{"compound": "hexagonal VFeP", "space_group": "P6_3/mmc", "method": "PET-OMat-S (machine-learned potential)", "remark": "without LO-TO splitting", "highest phonon wavenumber at q = 0 (without LO–TO splitting) [cm^-1]": 376}
{"compound": "hexagonal YScB4", "space_group": "P6/mmm", "method": "OFR2", "E_form [eV atom⁻¹]": -0.8}